- K4PbCl6 (R-3c): r²SCAN+rVV10 average atomic basin volume of potassium from Bader analysis 21.6 Å³, average atomic basin volume of lead from Bader analysis 22.5 Å³, average atomic basin volume of chlorine from Bader analysis 35.3 Å³
- Fe3VTa4 (Pmmm): r²SCAN distance between the nearest tantalum and iron atoms 2.64 Å, distance between the nearest tantalum and vanadium atoms 2.66 Å
- Al4Pt3PdLa2 (P-4m2): r²SCAN D(EF) 0.72 per eV per atom
- Pu2BaK2O7 (I4/mmm): r²SCAN abs(m_spin) on Pu (SOC) 2.50 μ_B
- C14H30N2O14 (P-1): r²SCAN+rVV10 electron effective mass mn* (density of states) 10 m0, Nc at 300 K 8.1e+20 per cm³, gap to the next-higher conduction band 0.32 eV, effective mass (holes) 4.2 m0, density of states effective mass of holes 7.2 m0, effective DOS Nv (T = 300 K) 4.8e+20 per cm³
- Pd5AuSn3 (P63/mcm): r²SCAN σ_abs/V for a small spherical nanoparticle in water at λ = 400–700 nm 22 μm²/μm³, σ_abs/V for a small spherical nanoparticle in water at λ = 700–1350 nm 5.6 μm²/μm³
- Ir2Hf2La (I4/mmm): r²SCAN reflectance (λ = 450 nm) 43 %, reflectance (λ = 550 nm) 50 %, reflectance (λ = 633 nm) 54 %, reflectance (λ = 650 nm) 54 %
- Eu3LiSiO4Cl3 (Pmna): r²SCAN average Bader charge of Li 0.91 e, average Bader charge of Eu 1.61 e, average Bader charge of Si 3.29 e, average Bader charge of O -1.62 e, average Bader charge of Cl -0.84 e